Simulation summary

rev-vdW-DF2 run on splitting of surface-bound Ta(CH3O)3(NH3) into surface-bound Ta(CH3O)3 and NH3 on the nitrogen-terminated (10-11) face of the epsilon phase of TaN finished: Ta-N distance in the transition state (breaking bond) = 3.10 Å, magnitude of the transition state's imaginary frequency (rigid slab) = 172 cm-1, net Bader charge on the adsorbate in the transition state = -0.56 e, zero-point correction to the forward barrier = -0.06 eV